Ta-Cr compound Ta2Cr [I4/mmm] | r²SCAN+rVV10 | density of states within about 0.4 eV of the Fermi level: 1.057 states/eV per atom
In4Al3As6Sb [Cm], Pb substituting for In (site 1 of 4), 1 in 12 | HISS | calculated widest gap near the Fermi level: 0.476 eV | calculated gap between filled and empty levels: 0.000 eV